Computed values

| Formula | Space group | Case | Functional | Result |
|---|---|---|---|---|
| SrCaDySbO6 | F-43m, #216 | - | r2SCAN meta-GGA | DOS within ~0.2 eV of EF 0.662 states/eV per atom; spin polarisation of the electronic states near the Fermi level -100 %; maximum site-projected spin moment 4.832 μ_B |
| InBPAs | P3m1, #156 | (10-10)-plane biaxial strain: -1.6% | RPBE | DOS within ~0.2 eV of EF 0.049 states/eV per atom |
| PdZnAl6 | Pmmm, #47 | - | GGA-PBE | DOS within ~0.2 eV of EF 0.343 states/eV per atom |
| YRu2P2 | I4/mmm, #139 | - | vdW-DF | DOS within ~0.2 eV of EF 0.407 states/eV per atom |
| Cd2InAs | P6_3/mmc, #194 | under 2 GPa | r2SCAN meta-GGA | DOS within ~0.2 eV of EF 0.317 states/eV per atom |
| NbMoS4 | Cm, #8 | - | r2SCAN+rVV10+SOC | DOS within ~0.2 eV of EF 0.426 states/eV per atom |
| BaHfFe2Si2 | P4mm, #99 | (100)-plane biaxial strain: +1.6% | DFT-LDA | DOS within ~0.2 eV of EF 0.724 states/eV per atom; energy difference ΔE with respect to the unstrained lattice 4.046 meV per atom; mean biaxial stress (tension positive) 2.131 GPa |
| FeCoNi | Amm2, #38 | - | GGA-PBE | DOS within ~0.2 eV of EF 0.900 states/eV per atom; spin polarisation of the electronic states near the Fermi level -55.17 %; maximum site-projected spin moment 2.435 μ_B |